First-principles data

Within SOGGA, neutral scandium on the tin site (7-fold site) in Ir3Sc2Sn2 [R3m] (28-atom cell) is found to have a near-Fermi-level density of states (DOS, window half-width ≈ 0.4 eV) of 0.452 states/eV per atom.